Calculated properties

According to r²SCAN, a slab model of the (100) surface of LaZnGa3 (~9 Å thick, outermost Ga replaced by Al) (remark: doubtful) has a near-Fermi-level density of states (DOS, window half-width ≈ 0.2 eV) of 0.459 states/eV per atom. At the LDA level, tetragonal SrRuPF(101) surface (P4/nmm, No. 129) (14.5-Å-thick slab) shows a near-Fermi-level density of states (DOS, window half-width ≈ 0.2 eV) of 0.280 states/eV per atom.